{"compound": "OH-covered SiO2 (101) surface (α-cristobalite model) with 4.9 (Si-O)3Si-OH groups per nm²", "system": "etch step (*NH)3SiF + H2O(g) → (*NH)2SiF(OH) + *NH2 (H2O breaking the Si-N back bond; NH in place of three of the site's O neighbours), 1.63 nm² surface cell", "method": "r²SCAN+rVV10", "Si-O separation at the saddle point (bond formed in the reaction) [Å]": 1.97, "N-H separation at the saddle point (bond formed in the reaction) [Å]": 1.25, "interatomic O-H distance in the activated complex (bond cleaved by the reaction) [Å]": 1.26, "interatomic Si-N distance in the activated complex (bond cleaved by the reaction) [Å]": 1.85, "lower-bound estimate of the imaginary harmonic frequency at the transition state [1/cm]": 1061}
{"compound": "β-Si3N4(0001) (NH2: 6.0 nm⁻², NH: 6.0 nm⁻²)", "system": "etch step (*N)2SiF2 + HCOOH(g) → (*N)SiF2(OCHO) + *NH (HCOOH breaking the Si-N back bond; once the site has reacted with 1 HF; the site also has a dative bond to *NH2), 1.50 nm² surface cell", "method": "r²SCAN+rVV10", "Si-O distance at the transition state (a bond that the reaction forms) [Å]": 2.30, "N-H distance at the transition state (a bond that the reaction forms) [Å]": 1.66, "oxygen–hydrogen separation in the transition state for the bond that breaks [Å]": 1.03, "silicon–nitrogen separation in the transition state for the bond that breaks [Å]": 2.04}
{"compound": "(100)-oriented Si0.5Ge0.5 with a 2×1 surface whose dimer atoms each carry one H", "system": "etch step (*Ge)(*GeH)(*Si)SiH + H2O(g) → (*Ge)(*GeH)SiH(OH) + *SiH (H2O breaking the Si-Si back bond), reactant geometry at Si: r(Si–H) = 1.49, r(Si–Si) = 2.36, r(Si–Ge) = 2.40 and 2.45 Å, scissile bond 2.36 Å, A_cell = 1.22 nm²", "method": "r²SCAN+rVV10", "remark": "one random arrangement of the alloy", "Si-O distance at the transition state (a bond that the reaction forms) [Å]": 1.84, "Si-H distance at the transition state (a bond that the reaction forms) [Å]": 2.02, "oxygen–hydrogen separation in the transition state for the bond that breaks [Å]": 1.07, "TS bond distance of the Si–Si bond cleaved in the reaction [Å]": 3.07, "TS imag. freq. (lower limit) [1/cm]": 279}
{"compound": "Si(111), with one CH3 on each top Si atom", "system": "etch step (*Si)3Si(CH3) + H2O(g) → (*Si)3Si(OH) + CH4(g) (H2O replacing CH3), 1.15 nm² surface cell", "method": "r²SCAN+rVV10", "Si-O separation at the saddle point (bond formed in the reaction) [Å]": 2.89, "C-H separation at the saddle point (bond formed in the reaction) [Å]": 1.24, "interatomic O-H distance in the activated complex (bond cleaved by the reaction) [Å]": 1.42, "interatomic Si-C distance in the activated complex (bond cleaved by the reaction) [Å]": 2.26, "lower-bound estimate of the imaginary harmonic frequency at the transition state [1/cm]": 709}
{"compound": "non-crystalline Al2O3 with 7.2 surface OH groups per square nanometer", "system": "reaction SiH3Cl → SiH3* + Cl*, 1.11 nm² supercell", "method": "r²SCAN+rVV10", "remark": "one patch of a glass that a learned potential made; the slab has a lower form", "d_TS(Si–O) of the bond formed in the reaction [Å]": 1.92, "d_TS(Cl–Al) of the bond formed in the reaction [Å]": 2.86, "Si–Cl separation at the saddle point for the bond that breaks [Å]": 2.28, "minimum possible magnitude of the transition state's imaginary frequency [1/cm]": 229}
{"compound": "non-crystalline HfO2 with 6.7 surface OH groups per square nanometer", "system": "reaction SiMe3(NEt2) → SiMe3* + NEt2* (SiMe3(NEt2) = (diethylamino)trimethylsilane), 1.19 nm² supercell", "method": "r²SCAN+rVV10", "remark": "one patch of a glass that a learned potential made", "d_TS(Si–O) of the bond formed in the reaction [Å]": 1.76, "d_TS(N–Hf) of the bond formed in the reaction [Å]": 2.29, "Si–N separation at the saddle point for the bond that breaks [Å]": 2.47, "minimum possible magnitude of the transition state's imaginary frequency [1/cm]": 108}